Simulation summary

## BeGeN₂ [Pna2₁]
r2SCAN+rVV10 results
formation energy: -0.83 eV per atom

## Rb₃SbS₃ [P2₁3]
r2SCAN results
formation energy: -1.16 eV per atom

## Gd4Zr3O12 [P-1]
r2SCAN+rVV10 results
formation energy: -3.84 eV per atom

## Ti₂Co₇ [Fmmm]
r2SCAN results
formation energy: -0.15 eV per atom

## Mg₅Au₃ [I4/mcm]
r2SCAN results
formation energy: -0.54 eV per atom

## Ca₃Au₃In [Pnma]
PBEsol results
formation energy: -0.75 eV per atom

## β-lead monoxide [Pbcm]
rev-vdW-DF2 results
formation energy: -1.18 eV per atom
experiment: formation enthalpy -218.1 kJ/mol (massicot, 298.15 K)

## MgHgZn₂S₄ [I4̄2m]
r2SCAN results
formation energy: -0.94 eV per atom

## YTa₃N₆ [P2₁/m]
HSEsol results
formation energy: -1.36 eV per atom

## ZrTaO₄ [P2₁/c]
HSE06 results
formation energy: -3.12 eV per atom

## YTeF [Cmcm]
r2SCAN results
formation energy: -2.90 eV per atom

## ThCCl [C2/m]
r2SCAN+D4 results
formation energy: -1.48 eV per atom

## GaV₃O₈ [P2₁/m]
HSE06 results
formation energy: -2.38 eV per atom

## Mn5Fe [Cmmm]
r2SCAN results
formation energy: 0.04 eV per atom

## Ca35TaN12Te18 [P1]
r2SCAN+rVV10 results
formation energy: -1.52 eV per atom

## Cs₂KGaF₆ [Fm3̄m]
r2SCAN+rVV10 results
formation energy: -3.15 eV per atom

## Gd2RuCd [Fm-3m]
r2SCAN results
formation energy: -0.25 eV per atom

## NaAgTe [Pnma]
r2SCAN+rVV10 results
formation energy: -0.64 eV per atom

## GaCrO3 [P21/m]
r2SCAN+U+rVV10 results
formation energy: -2.19 eV per atom

## Sr₃PtZn₂ [Pnma]
r2SCAN results
formation energy: -0.47 eV per atom

## CsLuCdTe3 [Cmcm]
HSEsol results
formation energy: -1.22 eV per atom

## LaNiRuB₂ [I4̄m2]
r2SCAN results
formation energy: -0.53 eV per atom

## Zr₃NbSe₈ [R3̄m]
r2SCAN results
formation energy: -1.39 eV per atom

## La₃AlS₆ [Cmc2₁]
HSE06 results
formation energy: -2.17 eV per atom

## Cu3Mo2O10 [P21/c]
r2SCAN results
formation energy: -1.36 eV per atom

## InGaO2 [R32]
r2SCAN results
formation energy: -1.52 eV per atom

## Cr47GeC48 [P-62m], no spin
r2SCAN results
formation energy: 0.13 eV per atom

## AgVAs₂Se₆ [P1]
r2SCAN+rVV10 results
formation energy: -0.27 eV per atom

## V₅Ga₂C₃ [R3̄m]
LDA results
formation energy: -0.61 eV per atom

## K₂BaTa₂O₇ [I4/mmm]
r2SCAN+rVV10 results
formation energy: -3.05 eV per atom

## IrPt₃Al₂ [Pmma]
r2SCAN results
formation energy: -0.81 eV per atom

## Fe3Ga2AlSi3 [Cmcm], no spin
r2SCAN results
formation energy: -0.17 eV per atom